Calculated properties

crystal	system	functional	remark	result
H2SO4-assisted hydrolysis of the Si–O bond in the SiO2 cluster model Si(OSiH3)(OH)2-OSiH3 in aqueous solution	with 3 extra water molecules treated explicitly, 1 mol L⁻¹ preassembled etchant, via an associative pathway	LC-ωPBE-D3(BJ)/SMD//B3LYP-D4	this method missed its lab check	ΔGRC relative to isolated reactants (T = 25 °C) 20.1 kJ mol⁻¹; ΔG‡(TS1) vs. separated reactants (Si–O formation, 25 °C) 70.6 kJ mol⁻¹; ΔG(INT1, adduct) at 25 °C relative to separated reactants 63.7 kJ mol⁻¹; ΔG(separated reactants → TS2) at 25 °C with 2 H transfers in TS2 69.0 kJ mol⁻¹; Gibbs free energy of the second intermediate (adduct) relative to the separated reactants at 25 °C 69.0 kJ mol⁻¹; Gibbs free energy change from the isolated reactants to the third transition state (coupled Si-O cleavage and H transfer) at 25 °C 72.4 kJ mol⁻¹
aqueous Si-O scission with HCl as the etching species (Si(OSiH3)F2-OSiH3 cluster for SiO2)	with 3 extra water molecules treated explicitly, 1 mol L⁻¹ preassembled etchant, via an associative pathway	r²SCAN-D4/SMD//B3LYP-D4	this method missed its lab check	ΔGRC relative to isolated reactants (T = 25 °C) 23.1 kJ mol⁻¹; ΔG‡(TS1) vs. separated reactants (Si–O formation, 25 °C) 61.9 kJ mol⁻¹; ΔG(INT1, adduct) at 25 °C relative to separated reactants 52.9 kJ mol⁻¹; Gibbs free energy ΔG at 25 °C of the second transition state, in which the Si–Cl bond forms and hydrogen is transferred, referenced to infinitely separated reactants 90.6 kJ mol⁻¹; Gibbs free energy of the second intermediate (adduct) relative to the separated reactants at 25 °C 85.2 kJ mol⁻¹; G(TS3, Si-O breaking) − ΣG(isolated reactants) at 25 °C 99.6 kJ mol⁻¹
H2PO4⁻-induced splitting of Hf(OH)3-OHf(OH)3 (HfO2 model cluster) at its Hf–O bond under aqueous conditions	microsolvated by 3 extra waters, 1 mol/L etchant, metal binds the entering ligand first	r²SCAN-D4/SMD//B3LYP-D4	this method missed its lab check; includes the metal's uptake of water; the metal may hold too few waters; forms with a further bridge, which can be much lower, were left out	ΔGRC relative to isolated reactants (T = 25 °C) -60.9 kJ mol⁻¹; free energy of intermediate 1 (bond not yet cleaved, new ligand other than water bound to the metal) at 25 °C with respect to the separated reactants -79.1 kJ mol⁻¹; free energy of intermediate 2, with the bond unbroken and a new non-aqua ligand on the metal centre, relative to the isolated reactants at 25 °C -127.3 kJ mol⁻¹; TS3 Gibbs energy vs. free reactants (2 H transfers, 25 °C) -81.6 kJ mol⁻¹; Gibbs free energy of the third intermediate (bond intact, new non-water ligand on the metal) relative to the separated reactants at 25 °C -112.4 kJ mol⁻¹; fourth transition-state free energy with respect to infinitely separated reactants (hafnium–oxygen bond cleavage, 25 °C) -59.1 kJ mol⁻¹
OH⁻ pathway for Si–N cleavage of the SiO_xN_y model cluster Si(OSiH3)(NH2)2-NHSiH3 in water	associative attack at 1 molar etchant, with 3 more water molecules included explicitly	PBE0-D3(BJ)/SMD//B3LYP-D4	this method missed its lab check	ΔGRC relative to isolated reactants (T = 25 °C) 24.8 kJ mol⁻¹; ΔG‡(TS1) vs. separated reactants (Si–O formation, 25 °C) 57.8 kJ mol⁻¹; ΔG(INT1, adduct) at 25 °C relative to separated reactants 18.0 kJ mol⁻¹; relative free energy of the second transition structure (H transfer) at 25 °C, with the sum of the isolated reactants set to zero 50.4 kJ mol⁻¹; Gibbs free energy of the second intermediate (adduct) relative to the separated reactants at 25 °C 54.4 kJ mol⁻¹; Gibbs energy ΔG of the post-reactive complex relative to the reactants at infinite separation (25 °C) -20.6 kJ mol⁻¹
acid-assisted hydrolytic rupture of the Si–F bond in SiH2(SiH3)–F (a cluster mimicking halogen-etched silicon) by the H3O⁺ ion in aqueous media	associative attack at 1 molar etchant, with 3 more water molecules included explicitly	r²SCAN-D4/SMD//B3LYP-D4	this method missed its lab check; probably too high, as the hydronium must stay beside the bond	ΔGRC relative to isolated reactants (T = 25 °C) 36.5 kJ mol⁻¹; ΔG of the adduct intermediate with respect to the separate reactants at 25 °C 48.6 kJ mol⁻¹; ΔG(TS2, Si–F cleavage + H transfer) vs. separated reactants at 25 °C 70.8 kJ mol⁻¹; Gibbs energy ΔG of the post-reactive complex relative to the reactants at infinite separation (25 °C) 56.7 kJ mol⁻¹
aqueous cleavage of the Si-O bond of Si(CH(CH3)2)(OH)2-OSiH3 (a cluster model of a low-k film or a silane's monolayer) by water	model with 3 extra explicit waters, reacting associatively in pure water	PBE0-D3(BJ)/SMD//B3LYP-D4	this method missed its lab check	ΔGRC relative to isolated reactants (T = 25 °C) 7.6 kJ mol⁻¹; ΔG of the adduct intermediate with respect to the separate reactants at 25 °C 107.2 kJ mol⁻¹; Gibbs energy ΔG of the post-reactive complex relative to the reactants at infinite separation (25 °C) 25.5 kJ mol⁻¹
OH⁻ attack on the germanium model cluster GeH(GeH3)2-H in water with cleavage of the Ge–H bond	no further explicit waters, etchant at 1 mol/L, direct path with no adduct	DLPNO-CCSD(T)/CBS//B3LYP-D4 plus ωB97M-V/SMD solvation	this method missed its lab check; with so few waters the separated reactants lie too high, so the etchant seems too reactive	ΔGRC relative to isolated reactants (T = 25 °C) 15.0 kJ mol⁻¹; relative free energy of the post-cleavage intermediate carrying a new group on its center (25 °C, sum of isolated reactants set to zero) 80.0 kJ mol⁻¹; relative free energy of the second transition structure (H transfer) at 25 °C, with the sum of the isolated reactants set to zero 81.1 kJ mol⁻¹; Gibbs energy ΔG of the post-reactive complex relative to the reactants at infinite separation (25 °C) 5.8 kJ mol⁻¹
acid attack by aqueous H3O⁺ on the silicon nitride model cluster Si(OH)3-NH2 with hydrolysis of its Si–N bond	no further explicit waters, etchant at 1 mol/L, associative path	DLPNO-CCSD(T)/CBS//B3LYP-D4 plus ωB97M-V/SMD solvation	this method missed its lab check; with so few waters the separated reactants lie too high, so the etchant seems too reactive	ΔGRC relative to isolated reactants (T = 25 °C) -65.9 kJ mol⁻¹; ΔG‡(TS1) vs. separated reactants (Si–O formation, 25 °C) -61.4 kJ mol⁻¹; ΔG of the adduct intermediate with respect to the separate reactants at 25 °C -63.4 kJ mol⁻¹; ΔG(TS2, Si–N cleavage + H transfer) vs. separated reactants at 25 °C 7.6 kJ mol⁻¹; Gibbs energy ΔG of the post-reactive complex relative to the reactants at infinite separation (25 °C) -135.3 kJ mol⁻¹
aqueous cleavage of the Si-H bond of Si(OSiH3)3-H (a cluster model of silicon's native oxide) by HO2⁻ (keeping its O-O bond)	associative attack at 1 molar etchant, with 3 more water molecules included explicitly	PBE0-D3(BJ)/SMD//B3LYP-D4	this method missed its lab check	ΔGRC relative to isolated reactants (T = 25 °C) 29.1 kJ mol⁻¹; ΔG‡(TS1) vs. separated reactants (Si–O formation, 25 °C) 44.0 kJ mol⁻¹; ΔG of the adduct intermediate with respect to the separate reactants at 25 °C 6.7 kJ mol⁻¹; free energy of the second transition state (Si–H bond breaking and hydrogen transfer) with respect to the isolated reactants at 25 °C 45.2 kJ mol⁻¹; Gibbs energy ΔG of the post-reactive complex relative to the reactants at infinite separation (25 °C) -57.8 kJ mol⁻¹
aqueous cleavage of the Sb-O bond of Sb(OH)2-OSb(OH)2 (a cluster model of the native oxide of a III-V compound of Sb) by HF2⁻	associative attack at 1 molar etchant, with 3 more water molecules included explicitly	LC-ωPBE-D3(BJ)/SMD//B3LYP-D4	this method missed its lab check	ΔGRC relative to isolated reactants (T = 25 °C) 17.1 kJ mol⁻¹; first transition-state free energy with respect to infinitely separated reactants (antimony–fluorine bond formation and hydrogen transfer, 25 °C) 32.5 kJ mol⁻¹; ΔG(INT1, adduct) at 25 °C relative to separated reactants 25.7 kJ mol⁻¹; ΔG(separated reactants → TS2) at 25 °C with 2 H transfers in TS2 30.8 kJ mol⁻¹; Gibbs free energy of the second intermediate (adduct) relative to the separated reactants at 25 °C 21.0 kJ mol⁻¹; Gibbs energy ΔG of the post-reactive complex relative to the reactants at infinite separation (25 °C) 0.9 kJ mol⁻¹
aqueous cleavage of the Ga-O bond of Ga(OH)2(H2O)-OSn(OH)3 (a cluster model of an oxide of In, Ga, Zn or Sn, such as IGZO or ITO) by H2O2 (keeping its O-O bond)	microsolvated by 3 extra waters, 1 mol/L etchant, metal binds the entering ligand first	LC-ωPBE-D3(BJ)/SMD//B3LYP-D4	this method missed its lab check; includes the metal's uptake of water; the metal may hold too few waters; forms with a further bridge, which can be much lower, were left out	ΔGRC relative to isolated reactants (T = 25 °C) -48.6 kJ mol⁻¹; first transition-state free energy with respect to infinitely separated reactants (gallium–oxygen bond formation and hydrogen transfer, 25 °C) -9.5 kJ mol⁻¹; Gibbs free energy of the intermediate (bond intact, new non-water ligand on the metal) relative to the separated reactants at 25 °C -53.5 kJ mol⁻¹; ΔG of TS2 vs. separated reactants (Ga–O cleavage, 25 °C) 6.8 kJ mol⁻¹; Gibbs energy ΔG of the post-reactive complex relative to the reactants at infinite separation (25 °C) -21.5 kJ mol⁻¹
aqueous cleavage of the Si-Si bond of Si(SiH3)(PH2)(OH)-SiH3 (a cluster model of silicon with phosphorus) by OH⁻	associative attack at 1 molar etchant, with 3 more water molecules included explicitly	PBE0-D3(BJ)/SMD//B3LYP-D4	this method missed its lab check	ΔGRC relative to isolated reactants (T = 25 °C) -19.7 kJ mol⁻¹; ΔG‡(TS1) vs. separated reactants (Si–O formation, 25 °C) 45.8 kJ mol⁻¹; ΔG(INT1, adduct) at 25 °C relative to separated reactants 7.6 kJ mol⁻¹; Gibbs free energy of TS2 (Si–Si bond cleavage) relative to the separated reactants at 25 °C 27.9 kJ mol⁻¹; second-intermediate free energy referenced to the free reactants (bond broken, entering group bonded to the centre, 25 °C) 2.7 kJ mol⁻¹; free energy of the H-transfer transition state TS3 relative to the isolated reactants at 25 °C 4.5 kJ mol⁻¹
the aqueous cleavage of the In-O bond of In(OH)2(H2O)-OIn(OH)2(H2O) (a cluster model of In2O3) by H2SO4	3 further explicit waters, etchant at 1 mol/L, its parts already together, a path on which the metal first binds the new group	ωB97M-V/C-PCM//B3LYP-D4	this method missed its lab check; includes the metal's uptake of water; the metal may hold too few waters; forms with a further bridge, which can be much lower, were left out	ΔGRC relative to isolated reactants (T = 25 °C) -134.5 kJ mol⁻¹; ΔG‡(TS1) vs. separated reactants (In–O formation, 25 °C) -128.7 kJ mol⁻¹; free energy of intermediate 1 (bond not yet cleaved, new ligand other than water bound to the metal) at 25 °C with respect to the separated reactants -187.1 kJ mol⁻¹; ΔG(separated reactants → TS2) at 25 °C with 2 H transfers in TS2 -131.3 kJ mol⁻¹; free energy of intermediate 2, with the bond unbroken and a new non-aqua ligand on the metal centre, relative to the isolated reactants at 25 °C -131.9 kJ mol⁻¹; G(TS3, In-O breaking) − ΣG(isolated reactants) at 25 °C -112.1 kJ mol⁻¹
Si–O bond cleavage in the silicon oxynitride cluster model Si(NH2)(OH)2-OSiH3 by HF in aqueous solution	associative attack at 1 molar etchant, with 3 more water molecules included explicitly	r²SCAN-D4/SMD//B3LYP-D4	this method missed its lab check	ΔGRC relative to isolated reactants (T = 25 °C) -6.9 kJ mol⁻¹; ΔG‡(TS1) vs. separated reactants (Si–F formation, 25 °C) 3.4 kJ mol⁻¹; ΔG(INT1, adduct) at 25 °C relative to separated reactants -45.3 kJ mol⁻¹; Gibbs free energy change ΔG on going from the separated reactants to the second TS (Si–O bond formation) at 25 °C 0.8 kJ mol⁻¹; Gibbs free energy of the second intermediate (adduct) relative to the separated reactants at 25 °C -6.8 kJ mol⁻¹; TS3 Gibbs energy vs. free reactants (3 H transfers, 25 °C) 16.8 kJ mol⁻¹
aqueous Sc-O scission with HCl as the etching species (Sc(OH)F(H2O)-OSc(OH)2(H2O) cluster for Sc2O3)	extra explicit H2O: 3, etchant: 1 mol/L, preassociated, pathway: metal binds incoming ligand first	ωB97M-V/SMD//B3LYP-D4	this method missed its lab check; includes the metal's uptake of water; the metal may hold too few waters; forms with a further bridge, which can be much lower, were left out	ΔGRC relative to isolated reactants (T = 25 °C) -130.8 kJ mol⁻¹; free energy of intermediate 1 (bond not yet cleaved, new ligand other than water bound to the metal) at 25 °C with respect to the separated reactants -117.7 kJ mol⁻¹; ΔG(separated reactants → TS2) at 25 °C with 2 H transfers in TS2 -69.7 kJ mol⁻¹; free energy of intermediate 2, with the bond unbroken and a new non-aqua ligand on the metal centre, relative to the isolated reactants at 25 °C -80.3 kJ mol⁻¹; G(TS3, Sc-O breaking) − ΣG(isolated reactants) at 25 °C -71.9 kJ mol⁻¹; Gibbs energy ΔG of the post-reactive complex relative to the reactants at infinite separation (25 °C) -109.2 kJ mol⁻¹
Cl⁻-induced Ga–N bond scission in the GaN model cluster Ga(OH)2(H2O)-NHGa(OH)2(H2O) in water	microsolvated by 3 extra waters, 1 mol/L etchant, metal binds the entering ligand first	PBE0-D3(BJ)/SMD//B3LYP-D4	this method missed its lab check; includes the metal's uptake of water; the metal may hold too few waters; forms with a further bridge, which can be much lower, were left out	ΔGRC relative to isolated reactants (T = 25 °C) -6.5 kJ mol⁻¹; Gibbs free energy of the intermediate (bond intact, new non-water ligand on the metal) relative to the separated reactants at 25 °C -16.5 kJ mol⁻¹; ΔG of TS2 vs. separated reactants (Ga–N cleavage, 25 °C) 40.4 kJ mol⁻¹; Gibbs energy ΔG of the post-reactive complex relative to the reactants at infinite separation (25 °C) -30.5 kJ mol⁻¹
aqueous Si-O scission with H3PO4 as the etching species (Si(OH)2F-OSiH3 cluster for SiO2)	associative attack at 1 molar etchant, with 3 more water molecules included explicitly	PBE0-D3(BJ)/SMD//B3LYP-D4	this method missed its lab check	ΔGRC relative to isolated reactants (T = 25 °C) 9.1 kJ mol⁻¹; ΔG‡(TS1) vs. separated reactants (Si–O formation, 25 °C) 37.7 kJ mol⁻¹; ΔG of the adduct intermediate with respect to the separate reactants at 25 °C 28.0 kJ mol⁻¹; ΔG(TS2, Si–O cleavage + H transfer) vs. separated reactants at 25 °C 65.3 kJ mol⁻¹; Gibbs energy ΔG of the post-reactive complex relative to the reactants at infinite separation (25 °C) 15.0 kJ mol⁻¹
the aqueous cleavage of the Ge-O bond of Ge(GeH3)3-OH (a cluster model of germanium) by HF2⁻	3 further explicit waters, etchant at 1 mol/L, associative path	ωB97M-V/C-PCM//B3LYP-D4	this method missed its lab check	ΔGRC relative to isolated reactants (T = 25 °C) 22.8 kJ mol⁻¹; G(TS1) − ΣG(isolated reactants) at 25 °C (Ge–F bond formation and 2 H transfers) 61.0 kJ mol⁻¹; ΔG(INT1, adduct) at 25 °C relative to separated reactants 25.3 kJ mol⁻¹; relative free energy of the second transition structure (H transfer) at 25 °C, with the sum of the isolated reactants set to zero 45.6 kJ mol⁻¹; Gibbs free energy of the second intermediate (adduct) relative to the separated reactants at 25 °C 37.7 kJ mol⁻¹; relative Gibbs energy of transition state 3 (Ge-O cleavage and 2 H transfers, separated reactants = 0, 25 °C) 58.9 kJ mol⁻¹
Si nitride Si-N bond cleavage by HF + H3O⁺ (SiF3-NHSiH3 cluster, water as solvent)	with 3 extra water molecules treated explicitly, 1 mol L⁻¹ preassembled etchant, via an associative pathway	PBE0-D3(BJ)/SMD//B3LYP-D4	this method missed its lab check	ΔGRC relative to isolated reactants (T = 25 °C) 24.1 kJ mol⁻¹; ΔG(INT1, adduct) at 25 °C relative to separated reactants 27.6 kJ mol⁻¹; Gibbs free energy of the second intermediate (adduct) relative to the separated reactants at 25 °C -22.2 kJ mol⁻¹
wet-chemical scission of the zirconium silicate model compound Zr(OH)3–OSi(OH)3 at its Zr–O bond by aqueous H2O2 along a pathway that conserves the O–O bond	microsolvated by 3 extra waters, 1 mol/L etchant, metal binds the entering ligand first	LC-ωPBE-D3(BJ)/SMD//B3LYP-D4	this method missed its lab check; includes the metal's uptake of water; the metal may hold too few waters; forms with a further bridge, which can be much lower, were left out	ΔGRC relative to isolated reactants (T = 25 °C) -11.7 kJ mol⁻¹; ΔG‡(TS1) vs. separated reactants (Zr–O formation, 25 °C) -0.4 kJ mol⁻¹; free energy of intermediate 1 (bond not yet cleaved, new ligand other than water bound to the metal) at 25 °C with respect to the separated reactants -23.6 kJ mol⁻¹; ΔG(separated reactants → TS2) at 25 °C with 3 H transfers in TS2 -0.9 kJ mol⁻¹; free energy of intermediate 2, with the bond unbroken and a new non-aqua ligand on the metal centre, relative to the isolated reactants at 25 °C -36.2 kJ mol⁻¹; Gibbs free energy of the third transition state (Zr–O bond formation with 2 H transfers) relative to the separated reactants at 25 °C -9.9 kJ mol⁻¹
wet-etch step in which aqueous F⁻ breaks the Si-C bond of the SiC or SiCO model cluster SiF3-CH2SiH3	associative attack at 1 molar etchant, with 3 more water molecules included explicitly	PBE0-D3(BJ)/SMD//B3LYP-D4	this method missed its lab check	ΔGRC relative to isolated reactants (T = 25 °C) 33.4 kJ mol⁻¹; ΔG(INT1, adduct) at 25 °C relative to separated reactants -3.3 kJ mol⁻¹; Gibbs free energy change ΔG on going from the separated reactants to the second TS (Si–O bond formation) at 25 °C 23.6 kJ mol⁻¹; Gibbs free energy of the second intermediate (adduct) relative to the separated reactants at 25 °C 23.3 kJ mol⁻¹; Gibbs energy of the third transition state relative to the separated reactants (Si-C breaks and H transfer, 25 °C) 112.6 kJ/mol; Gibbs energy ΔG of the post-reactive complex relative to the reactants at infinite separation (25 °C) -87.6 kJ mol⁻¹
Si-C bond scission in Si(OH)3-CH3 (low-k SiCOH cluster model) by aqueous F⁻ in the presence of NH4⁺	with 3 extra water molecules treated explicitly, 1 mol L⁻¹ preassembled etchant, via an associative pathway	r²SCAN-D4/SMD//B3LYP-D4	this method missed its lab check	ΔGRC relative to isolated reactants (T = 25 °C) 4.7 kJ mol⁻¹; ΔG‡(TS1) vs. separated reactants (Si–F formation, 25 °C) 53.6 kJ mol⁻¹; ΔG of the adduct intermediate with respect to the separate reactants at 25 °C 40.5 kJ mol⁻¹; Gibbs energy at 25 °C of the second transition state, where the Si–C bond is cleaved and hydrogen is transferred, referenced to infinitely separated reactants 149.0 kJ mol⁻¹; Gibbs energy ΔG of the post-reactive complex relative to the reactants at infinite separation (25 °C) -76.0 kJ mol⁻¹
aqueous cleavage of the Si-N bond of SiCl(OH)2-NHSiH3 (a cluster model of nitride with leftover Cl) by H3PO4	associative attack at 1 molar etchant, with 3 more water molecules included explicitly	r²SCAN-D4/SMD//B3LYP-D4	this method missed its lab check	ΔGRC relative to isolated reactants (T = 25 °C) 10.5 kJ mol⁻¹; ΔG‡(TS1) vs. separated reactants (Si–O formation, 25 °C) 38.5 kJ mol⁻¹; ΔG(INT1, adduct) at 25 °C relative to separated reactants 8.7 kJ mol⁻¹; ΔG(separated reactants → TS2) at 25 °C with 2 H transfers in TS2 13.9 kJ mol⁻¹; Gibbs free energy of the second intermediate (adduct) relative to the separated reactants at 25 °C -0.1 kJ mol⁻¹; G(TS3, Si-N breaking) − ΣG(isolated reactants) at 25 °C 16.8 kJ mol⁻¹
H3PO4-assisted hydrolysis of the Si–O bond in the SiO2 cluster model Si(OSiH3)2Cl-OSiH3 in aqueous solution	associative attack at 1 molar etchant, with 3 more water molecules included explicitly	r²SCAN-D4/SMD//B3LYP-D4	this method missed its lab check	ΔGRC relative to isolated reactants (T = 25 °C) 30.6 kJ mol⁻¹; ΔG‡(TS1) vs. separated reactants (Si–O formation, 25 °C) 52.3 kJ mol⁻¹; relative free energy of the second transition structure (H transfer) at 25 °C, with the sum of the isolated reactants set to zero 70.3 kJ mol⁻¹; Gibbs free energy of the second intermediate (adduct) relative to the separated reactants at 25 °C 59.0 kJ mol⁻¹; G(INT3, adduct) − G(separated reactants) at 25 °C 52.9 kJ mol⁻¹; Gibbs energy ΔG of the post-reactive complex relative to the reactants at infinite separation (25 °C) 42.1 kJ mol⁻¹